Task: estimate the scalar-relativistic r²SCAN result for an isolated Xe⁰–Tl⁰ atom pair (spin treatment: unrestricted, state: lowest found).
Answer: 2M_S at R = 0.4 Å 3, 2M_S at R = 0.45 Å 1, 2M_S at R = 0.5 Å 1, 2M_S at R = 0.6 Å 3, 2M_S at R = 0.7 Å 1 and 2M_S at R = 0.8 Å 5

Q: What does scalar-relativistic Hartree-Fock give for an isolated S⁰–K⁰ atom pair (spin treatment: unrestricted, state: lowest found) (remark: unlike r2SCAN's)?
A: The 2M_S at R = 0.7 Å is 5 and the 2M_S at R = 0.8 Å is 5.

Q: What does scalar-relativistic r²SCAN give for an isolated Nb⁰–W⁰ atom pair (spin treatment: unrestricted, state: lowest found)?
A: The 2M_S at R = 1.4 Å is 1, the 2M_S at R = 1.5 Å is 1, the 2M_S at R = 1.6 Å is 1 and the 2M_S at R = 1.8 Å is 1.

Task: estimate the scalar-relativistic r²SCAN result for a pair of neutral Ba atoms in vacuum (spin treatment: unrestricted, state: lowest found).
Answer: 2M_S at R = 2 Å 2, 2M_S at R = 2.2 Å 2, 2M_S at R = 2.4 Å 2, 2M_S at R = 2.6 Å 2 and 2M_S at R = 2.8 Å 2

Q: What does scalar-relativistic PBE0 give for an isolated Cd⁰–In⁰ atom pair (spin treatment: unrestricted, state: lowest found) (remark: unlike r2SCAN's)?
A: The 2M_S at R = 0.5 Å is 3.

Task: estimate the scalar-relativistic LDA result for an isolated I⁰–Ta⁰ atom pair (spin treatment: unrestricted, state: lowest found) (remark: unlike r2SCAN's).
Answer: 2M_S at R = 0.45 Å 2, 2M_S at R = 1.5 Å 2, 2M_S at R = 1.6 Å 2, 2M_S at R = 1.8 Å 2, 2M_S at R = 2 Å 2 and 2M_S at R = 2.2 Å 2

Task: estimate the scalar-relativistic r²SCAN result for an isolated He⁰–Rh⁰ atom pair (spin treatment: unrestricted, state: lowest found).
Answer: 2M_S at R = 1.3 Å 1, 2M_S at R = 1.4 Å 1, 2M_S at R = 1.5 Å 1, 2M_S at R = 1.6 Å 1, 2M_S at R = 2 Å 3 and 2M_S at R = 2.2 Å 3

Task: estimate the scalar-relativistic Hartree-Fock result for an isolated Mg⁰–Nb⁰ atom pair (spin treatment: unrestricted, state: lowest found) (remark: unlike r2SCAN's).
Answer: 2M_S at R = 0.25 Å 3, 2M_S at R = 0.35 Å 3, 2M_S at R = 0.4 Å 3, 2M_S at R = 0.6 Å 3, 2M_S at R = 0.7 Å 3 and 2M_S at R = 1 Å 5

Task: estimate the scalar-relativistic r²SCAN result for an isolated Cl⁰–Mo⁰ atom pair (spin treatment: unrestricted, state: lowest found).
Answer: 2M_S at R = 0.25 Å 3, 2M_S at R = 0.3 Å 3, 2M_S at R = 0.35 Å 3, 2M_S at R = 0.4 Å 3, 2M_S at R = 0.45 Å 3 and 2M_S at R = 0.5 Å 3

Task: estimate the scalar-relativistic PBE0 result for an isolated B⁰–Cs⁰ atom pair (spin treatment: unrestricted, state: lowest found) (remark: the basis may hold a barely bound electron too tightly; unlike r2SCAN's).
Answer: 2M_S at R = 0.15 Å 2

Q: What does scalar-relativistic r²SCAN give for an isolated pair of neutral As and Pb atoms (lowest electronic state found, spin-unrestricted)?
A: The 2M_S at R = 0.35 Å is 1, the 2M_S at R = 0.45 Å is 3, the 2M_S at R = 0.5 Å is 3, the 2M_S at R = 0.6 Å is 3, the 2M_S at R = 0.7 Å is 1 and the 2M_S at R = 0.8 Å is 1.

Q: What does scalar-relativistic CCSD(T) give for an isolated Sc⁰–Se⁰ atom pair (spin treatment: unrestricted, state: lowest found) (remark: unlike r2SCAN's)?
A: The 2M_S at R = 1.3 Å is 1 and the 2M_S at R = 1.4 Å is 1.